r2SCAN meta-GGA run on ZnAuF6 (space group No. 14) finished: nearest neighbours (Zn–F) = 1.90 Å, nearest neighbours (Au–F) = 1.95 Å
r2SCAN meta-GGA run on YNiRu2Ga4 (space group No. 166) finished: nearest neighbours (Ni–Ga) = 2.47 Å, nearest neighbours (Ru–Ga) = 2.54 Å, nearest neighbours (Y–Ga) = 2.97 Å
r2SCAN+rVV10 run on K3Bi3NpSe8 (space group No. 166) finished: nearest neighbours (Np–Se) = 2.84 Å, nearest neighbours (Bi–Se) = 2.95 Å, nearest neighbours (K–Se) = 3.28 Å
r2SCAN meta-GGA run on Ca4PuS5 (space group No. 139) finished: nearest neighbours (Ca–S) = 2.84 Å, nearest neighbours (Pu–S) = 2.84 Å
r2SCAN meta-GGA run on Zr3Cu4Sn4 (space group No. 121) finished: nearest neighbours (Cu–Sn) = 2.62 Å, nearest neighbours (Zr–Cu) = 2.64 Å
r2SCAN+rVV10 run on Pr7SiBr12 (space group No. 148) finished: nearest neighbours (Pr–Si) = 2.81 Å, nearest neighbours (Pr–Br) = 2.97 Å
r2SCAN+rVV10 run on CeS3 (space group No. 63) finished: nearest neighbours (S–S) = 2.05 Å, nearest neighbours (Ce–S) = 2.79 Å
r2SCAN meta-GGA run on W2Ni3Si (space group P63/mmc) finished: nearest neighbours (Ni–Ni) = 2.32 Å, nearest neighbours (Ni–Si) = 2.33 Å, nearest neighbours (W–Ni) = 2.71 Å